DFT results

compound & theory & adsorption energy of atomic oxygen at 1/4 monolayer coverage [eV] & differential E$_{ad}$ of O (θ from 1/4 to 1/2 ML) [eV] & E$_{ads}$(O) from 1/2 to 1 ML [eV] & ΔWF at 1/4 ML coverage [eV] & energy to exchange the top two layers with adsorbed oxygen [eV/atom] \\
\hline
oxygen on Lu(0001) at +3% strain & the mean of r2SCAN and BEEF-vdW & -6.49 & -6.35 & -6.23 & 0.05 & 0.00 \\